Simulation summary

Task: estimate the HSE06@PBE result for CaH₄Rb₂(001) surface [I4/mmm, no. 139] (21.9-Å-thick slab).
Answer: computed E_gap 4.16 eV

Task: estimate the r2SCAN result for C₄Ca₃CdO₁₂ [P-1, no. 2].
Answer: calculated density 3.179 g/cc, mean nearest-neighbour (NN) spacing 1.499 Å, cell length a 4.449 Å, lattice parameter b 6.577 Å, unit-cell parameter c 8.438 Å and mean separation ⟨d⟩ between calcium and its 6 closest neighbors 2.365 Å

Q: What does PBE give for C incorporated on the N sublattice (next to 3 In and 1 Sc) in ordered Sc₀.₅In₀.₅N [P3m1, no. 156] (1/18 substitution)?
A: The total spin moment ms of the cell is 1 μ_B and the maximum local spin moment is 0.424 μ_B.

Q: What does PBEsol give for F incorporated on the N sublattice in tantalum nitride (TaN) [P-3m1, no. 164] (1-in-18 doping, with -1.5% equibiaxial strain parallel to (0001))?
A: The average DOS within approximately ±0.4 eV of the Fermi level is 0.280 states/eV per atom.